r2SCAN run on tetragonal RuZr2N2 (space group #139) finished: density = 8.24 g cm⁻³, cohesive energy = 7.02 eV atom⁻¹, total density of states (TDOS) at EF = 0.368 per eV per atom
r2SCAN run on LuTe (space group P-6m2) finished: density = 9.09 g cm⁻³, cohesive energy = 4.60 eV atom⁻¹, total density of states (TDOS) at EF = 0.38 per eV per atom
LDA run on rhombohedral scandium monoboride (ScB) (space group #166) finished: density = 3.55 g cm⁻³, total density of states (TDOS) at EF = 0.79 per eV per atom
r2SCAN+rVV10 run on LiSr(CO3)F (space group P-6) finished: density = 3.56 g cm⁻³, E_hull (compound itself excluded from the hull) = 56 meV atom⁻¹, cohesive energy = 5.61 eV atom⁻¹
r2SCAN run on rhombohedral Cd4CaAs3 (space group #166) finished: density = 6.07 g cm⁻³, cohesive energy = 2.29 eV atom⁻¹, total density of states (TDOS) at EF = 0.215 per eV per atom
r2SCAN run on tetragonal HgLi9 (space group #123) finished: density = 2.19 g cm⁻³, E_hull (compound itself excluded from the hull) = 26 meV atom⁻¹, cohesive energy = 1.56 eV atom⁻¹, total density of states (TDOS) at EF = 0.41 per eV per atom
r2SCAN+D4 run on orthorhombic HgAg2SI2 (space group #36) finished: density = 6.26 g cm⁻³, E_hull (compound itself excluded from the hull) = 1 meV atom⁻¹ [experimental value: HgAg2SI2 (orthorhombic): density = 6.35 g/cm³ (X-ray density)]
r2SCAN run on LiGeBr3 (space group Pna21) finished: density = 3.29 g cm⁻³, E_hull (compound itself excluded from the hull) = 57 meV atom⁻¹, cohesive energy = 2.89 eV atom⁻¹
r2SCAN+rVV10 run on Ca2Rh3Ir (space group R-3m) finished: density = 9.22 g cm⁻³, E_hull (compound itself excluded from the hull) = 9 meV atom⁻¹, cohesive energy = 5.36 eV atom⁻¹, total density of states (TDOS) at EF = 0.78 per eV per atom
r2SCAN+rVV10 run on La2ZnSb (space group Fm-3m) finished: density = 6.85 g cm⁻³, cohesive energy = 3.96 eV atom⁻¹, total density of states (TDOS) at EF = 0.681 per eV per atom
r2SCAN run on tetragonal silver thiogallate finished: density = 4.66 g cm⁻³, E_hull (compound itself excluded from the hull) = -79 meV atom⁻¹, cohesive energy = 3.54 eV atom⁻¹ [experimental value: density = 4.72 g/cm³ (chalcopyrite, X-ray)]
PBEsol run on triclinic cadmium iodate (Cd(IO3)2) (space group #1) finished: density = 5.53 g cm⁻³ [experimental value: Cd(IO3)2 (phase not stated): density = 6.48 g/cm³ (298 K)]
r2SCAN run on cubic GaFe3H (space group #221) finished: density = 7.80 g cm⁻³, E_hull (compound itself excluded from the hull) = 23 meV atom⁻¹, cohesive energy = 3.92 eV atom⁻¹, total density of states (TDOS) at EF = 0.37 per eV per atom
r2SCAN+rVV10 run on monoclinic CdNO3Cl (space group #4) finished: density = 3.92 g cm⁻³, cohesive energy = 3.46 eV atom⁻¹
r2SCAN+rVV10 run on tetragonal SnPb4In2 (space group #139) finished: density = 9.77 g cm⁻³, E_hull (compound itself excluded from the hull) = 24 meV atom⁻¹, cohesive energy = 3.00 eV atom⁻¹, total density of states (TDOS) at EF = 0.54 per eV per atom
r2SCAN+rVV10 run on monoclinic RhSi3SbAs2 (space group #8) finished: density = 5.59 g cm⁻³, E_hull (compound itself excluded from the hull) = 51 meV atom⁻¹, cohesive energy = 4.43 eV atom⁻¹
r2SCAN run on LiI3 (space group P42/m) finished: density = 3.55 g cm⁻³, E_hull (compound itself excluded from the hull) = 30 meV atom⁻¹, cohesive energy = 2.00 eV atom⁻¹
r2SCAN run on tetragonal LiC2O2 (space group #87) finished: density = 1.50 g cm⁻³, E_hull (compound itself excluded from the hull) = 317 meV atom⁻¹, cohesive energy = 5.60 eV atom⁻¹
r2SCAN run on rhombohedral ordered Zr0.5Ti0.5Nb4 (space group #160) finished: density = 7.98 g cm⁻³, cohesive energy = 6.13 eV atom⁻¹, total density of states (TDOS) at EF = 1.414 per eV per atom
r2SCAN+rVV10 run on rhombohedral potassium hexafluoroarsenate (KAsF6) (space group #166) finished: density = 3.51 g cm⁻³, cohesive energy = 3.85 eV atom⁻¹
r2SCAN+rVV10 run on KTlCl (space group Cmcm) finished: density = 4.94 g cm⁻³, E_hull (compound itself excluded from the hull) = 101 meV atom⁻¹, cohesive energy = 2.95 eV atom⁻¹, total density of states (TDOS) at EF = 0.25 per eV per atom
r2SCAN run on orthorhombic Ga2RhY (space group #63) finished: density = 7.60 g cm⁻³, E_hull (compound itself excluded from the hull) = 22 meV atom⁻¹, cohesive energy = 4.66 eV atom⁻¹, total density of states (TDOS) at EF = 0.65 per eV per atom
r2SCAN run on tetragonal ordered Cs0.5Rb0.5N3 (space group #124) finished: density = 3.10 g cm⁻³, E_hull (compound itself excluded from the hull) = 3 meV atom⁻¹, cohesive energy = 3.96 eV atom⁻¹
r2SCAN+rVV10 run on hexagonal lithium monoboride (LiB) (space group #194) finished: density = 1.37 g cm⁻³, cohesive energy = 4.17 eV atom⁻¹, total density of states (TDOS) at EF = 0.174 per eV per atom